Simulation summary

CuAlTe2 (space group Pm, #6)
functional: rVV10
volume: 27 Å³ per atom

(100) Hf2IrSi2 surface (space group P4/mbm, #127), 6.2 Å thin film
functional: rev-vdW-DF2
density of states within about 0.2 eV of the Fermi level: 0.632 states/eV per atom

La4Ni3Pt3Mn2Si8 (space group C2, #5)
functional: DFT (LDA)
density of states within about 0.4 eV of the Fermi level: 0.587 states/eV per atom
spin polarisation near the Fermi level: -1.96 %
largest spin moment on one atom: 2.453 μB

(110) In2AlAs3 surface (space group C222_1, #20), 5.6 Å thin film
functional: PET-OMAD-S (machine-learned potential)
surface energy: 0.7 J/m²

Ta3NbMoS10 (space group R3m, #160), neutral S vacancy defect (Vac_S) (site 6 of 10), 45-atom simulation cell
functional: rVV10
density of states within about 0.4 eV of the Fermi level: 0.516 states/eV per atom

Cd7HgS6Te2 (space group P3m1, #156), neutral S vacancy defect (Vac_S) (site 2 of 6), 48-atom cell, chemical potentials of the pure elements
functional: PET-MAD-S 1.6 (machine-learned potential)
defect formation energy: 2.9 eV

HfSb2 (space group I4/mcm, #140)
functional: sX-LDA
density of states within about 0.2 eV of the Fermi level: 0.199 states/eV per atom

antiperovskite La3AlN (space group Pm-3m), Ga substituting for Al, 1 in 8
functional: r2SCAN+SOC
substitution energy: -0.4 eV

Ta8Ni3Pt (space group P422, #89)
functional: DFT (r2SCAN)
density of states within about 0.4 eV of the Fermi level: 0.795 states/eV per atom
shear modulus (Hill average): 103.4 GPa
Young's modulus (Hill average): 270.6 GPa
energy of mixing from Ta2Ni and Ta2Pt in the I4/mcm structure: -5.375 meV/atom
Poisson's ratio (Hill average): 0.309
longitudinal speed of sound in a polycrystal: 4.873 km/s

(11-20) Au2Sb surface (space group P6_3/mmc, #194), 6.2 Å thin film
functional: r2SCAN+SOC
work function: 4.7 eV

PtPd2Al (space group I4/mcm)
functional: mBEEF
remark: doubtful: it includes the strain energy of another functional's geometry
energy of formation: -0.8 eV per atom

Cd4MgZnS6 (space group P1)
functional: DFT (r2SCAN)
volume: 24 Å³ per atom